crystal & symmetry & theory & remark & alloy formation enthalpy from the I41md parent compounds SnGeO4 and SnSiO4 [meV per atom] \\
\hline
orthorhombic ordered Sn0.5Si0.25Ge0.25O2 & Imm2, no. 44 & PBE+D3(BJ) & doubtful: the cell and its end members may not have kept one structure & 3.327 \\